- tetragonal CoMnSi2Y2 [P-4m2, No. 115]: r²SCAN with spin–orbit coupling orbital contribution to the Y magnetic moment with spins oriented along the c axis -0.006 μ_B, orbital contribution to the Mn magnetic moment with spins oriented along the c axis 0.011 μ_B, orbital moment of Y for a-axis magnetisation -0.005 μ_B, orbital moment of Mn for a-axis magnetisation 0.019 μ_B
- Ti3MnPd2Al3 [P-62m]: r²SCAN with spin–orbit coupling orbital contribution to the Mn magnetic moment with spins oriented along the c axis 0.002 μ_B, orbital moment of Mn for a-axis magnetisation 0.002 μ_B
- monoclinic InLaMnS3 [P21/m, No. 11]: r²SCAN with spin–orbit coupling orbital moment of Mn with magnetisation in the [1 0 −0.14] direction 0.007 μ_B, m_orb(Mn) for M ∥ b 0.007 μ_B
- orthorhombic Br2F2Os [Cmmm, No. 65]: r²SCAN with spin–orbit coupling orbital contribution to the Os magnetic moment with spins oriented along the c axis 0.064 μ_B, orbital contribution to the F magnetic moment with spins oriented along the c axis 0.018 μ_B, m_orb(Os) for M ∥ b 0.045 μ_B, m_orb(F) for M ∥ b 0.018 μ_B
- tetragonal GaMnPt5 [P4/mmm, No. 123]: r²SCAN with spin–orbit coupling orbital contribution to the Mn magnetic moment with spins oriented along the c axis 0.035 μ_B, orbital contribution to the Ga magnetic moment with spins oriented along the c axis -0.003 μ_B, orbital moment of Mn for a-axis magnetisation 0.028 μ_B, orbital moment of Ga for a-axis magnetisation 0.001 μ_B
- hexagonal AlCMn2 [P63/mmc, No. 194]: r²SCAN with spin–orbit coupling orbital contribution to the Mn magnetic moment with spins oriented along the c axis 0.015 μ_B, orbital moment of Mn for a-axis magnetisation 0.023 μ_B
- Ti3Mn2Rh [P4/mmm]: r²SCAN with spin–orbit coupling orbital contribution to the Mn magnetic moment with spins oriented along the c axis 0.015 μ_B, orbital moment of Mn for a-axis magnetisation 0.015 μ_B
- tetragonal CrNi12Si3 [P4/mmm, No. 123]: r²SCAN with spin–orbit coupling orbital contribution to the Cr magnetic moment with spins oriented along the c axis -0.007 μ_B, orbital moment of Cr for a-axis magnetisation 0.001 μ_B
- CrIrPd2 [P4/mmm]: r²SCAN with spin–orbit coupling orbital moment of Cr for a-axis magnetisation 0.016 μ_B
- monoclinic Br8CrK3Na3 [C2/m, No. 12]: r²SCAN with spin–orbit coupling orbital moment of Cr with magnetisation in the [−0.06 0 1] direction 0.003 μ_B
- tetragonal FeGeRh4Zn2 [P4/mmm, No. 123]: r²SCAN with spin–orbit coupling orbital contribution to the Fe magnetic moment with spins oriented along the c axis 0.061 μ_B, orbital contribution to the Rh magnetic moment with spins oriented along the c axis 0.012 μ_B, orbital moment of Fe for a-axis magnetisation 0.056 μ_B, orbital moment of Rh for a-axis magnetisation 0.013 μ_B
- monoclinic AsCrO6Tl [C2, No. 5]: r²SCAN with spin–orbit coupling orbital moment of Cr with magnetisation in the [0.56 0 1] direction -0.031 μ_B
- tetragonal Co2NNiPd [P4/mmm, No. 123]: r²SCAN with spin–orbit coupling orbital moment of Pd for a-axis magnetisation 0.029 μ_B
- tetragonal AgMnZr2 [P4/mmm, No. 123]: r²SCAN with spin–orbit coupling orbital contribution to the Zr magnetic moment with spins oriented along the c axis -0.021 μ_B, orbital contribution to the Mn magnetic moment with spins oriented along the c axis -0.003 μ_B, orbital moment of Zr for a-axis magnetisation -0.012 μ_B, orbital moment of Mn for a-axis magnetisation 0.000 μ_B
- tetragonal Mn4RuTi5 [P4/mmm, No. 123]: r²SCAN with spin–orbit coupling orbital contribution to the Ru magnetic moment with spins oriented along the c axis 0.011 μ_B, orbital moment of Ru for a-axis magnetisation 0.010 μ_B
- alpha-B3GdO6: r²SCAN with spin–orbit coupling orbital moment of Gd with magnetisation in the [1 0 0.92] direction 0.014 μ_B, orbital contribution to the Gd magnetic moment with spins oriented along the c axis 0.014 μ_B
- monoclinic Ag2MnO4Zn [P2/m, No. 10]: r²SCAN with spin–orbit coupling m_orb(Mn) for M ∥ b -0.013 μ_B, orbital moment of Mn with magnetisation in the [1 0 0.34] direction -0.015 μ_B
- ZrTi3Fe2 [P4/mmm]: r²SCAN with spin–orbit coupling orbital contribution to the Fe magnetic moment with spins oriented along the c axis 0.027 μ_B, orbital moment of Fe for a-axis magnetisation 0.029 μ_B
- monoclinic Co2Ni6Rh [C2/m, No. 12]: r²SCAN with spin–orbit coupling orbital moment of Co with magnetisation in the [1 0 −0.69] direction 0.093 μ_B, orbital moment of Rh with magnetisation in the [1 0 −0.69] direction 0.067 μ_B, orbital moment of Co with magnetisation in the [0.76 0 1] direction 0.080 μ_B, orbital moment of Rh with magnetisation in the [0.76 0 1] direction 0.063 μ_B
- tetragonal Co2FePt9 [P4/mmm, No. 123]: r²SCAN with spin–orbit coupling orbital contribution to the Fe magnetic moment with spins oriented along the c axis 0.102 μ_B, orbital contribution to the Co magnetic moment with spins oriented along the c axis 0.073 μ_B, orbital moment of Fe for a-axis magnetisation 0.071 μ_B, orbital moment of Co for a-axis magnetisation 0.082 μ_B
- Mg2CoZn [Imm2]: r²SCAN with spin–orbit coupling orbital moment of Co with magnetisation in the [−0.48 1 0] direction 0.074 μ_B
- Fe2CoPt [I4/mmm]: r²SCAN with spin–orbit coupling orbital contribution to the Fe magnetic moment with spins oriented along the c axis 0.067 μ_B, orbital contribution to the Co magnetic moment with spins oriented along the c axis 0.061 μ_B, orbital moment of Fe for a-axis magnetisation 0.070 μ_B, orbital moment of Co for a-axis magnetisation 0.058 μ_B, orbital moment of Pt for a-axis magnetisation 0.106 μ_B
- hexagonal Fe3Hf2Mn [P63/mmc, No. 194]: r²SCAN with spin–orbit coupling orbital contribution to the Hf magnetic moment with spins oriented along the c axis -0.047 μ_B, orbital contribution to the Mn magnetic moment with spins oriented along the c axis -0.012 μ_B, orbital moment of Hf for a-axis magnetisation -0.051 μ_B, orbital moment of Mn for a-axis magnetisation -0.003 μ_B, orbital moment of Fe for a-axis magnetisation 0.051 μ_B
- tetragonal CuNi2Pt [I4/mmm, No. 139]: r²SCAN with spin–orbit coupling orbital contribution to the Pt magnetic moment with spins oriented along the c axis 0.076 μ_B, orbital moment of Ni for a-axis magnetisation 0.007 μ_B
- orthorhombic GeMnZr [Pnma, No. 62]: r²SCAN with spin–orbit coupling orbital moment of Mn for a-axis magnetisation 0.014 μ_B, orbital contribution to the Zr magnetic moment with spins oriented along the c axis -0.008 μ_B, orbital contribution to the Mn magnetic moment with spins oriented along the c axis 0.010 μ_B
- tetragonal AgCu2MnS4 [I-42m, No. 121]: r²SCAN with spin–orbit coupling orbital moment of Mn for a-axis magnetisation -0.001 μ_B
- orthorhombic Ni6Pt5Ru [Immm, No. 71]: r²SCAN with spin–orbit coupling m_orb(Ru) for M ∥ b 0.102 μ_B, orbital contribution to the Ru magnetic moment with spins oriented along the c axis 0.063 μ_B
- Mn2Ni9Zn [P4/mmm]: r²SCAN with spin–orbit coupling orbital contribution to the Mn magnetic moment with spins oriented along the c axis 0.013 μ_B, orbital moment of Mn for a-axis magnetisation 0.013 μ_B
- monoclinic CoPtRh6 [C2/m, No. 12]: r²SCAN with spin–orbit coupling orbital moment of Co with magnetisation in the [1 0 0.12] direction 0.093 μ_B, m_orb(Co) for M ∥ b 0.087 μ_B
- tetragonal Al2FeMgRh4 [P4/mmm, No. 123]: r²SCAN with spin–orbit coupling orbital contribution to the Fe magnetic moment with spins oriented along the c axis 0.056 μ_B, orbital contribution to the Rh magnetic moment with spins oriented along the c axis 0.016 μ_B, orbital moment of Fe for a-axis magnetisation 0.054 μ_B, orbital moment of Rh for a-axis magnetisation 0.015 μ_B
- tetragonal FeMn2NSn [P4/mmm, No. 123]: r²SCAN with spin–orbit coupling orbital contribution to the Mn magnetic moment with spins oriented along the c axis 0.013 μ_B, orbital moment of Mn for a-axis magnetisation 0.030 μ_B, orbital moment of Fe for a-axis magnetisation 0.054 μ_B
- tetragonal MnMoSi2Y [I-4m2, No. 119]: r²SCAN with spin–orbit coupling orbital contribution to the Mn magnetic moment with spins oriented along the c axis 0.027 μ_B, orbital moment of Y for a-axis magnetisation -0.007 μ_B, orbital moment of Mo for a-axis magnetisation 0.011 μ_B, orbital moment of Mn for a-axis magnetisation 0.018 μ_B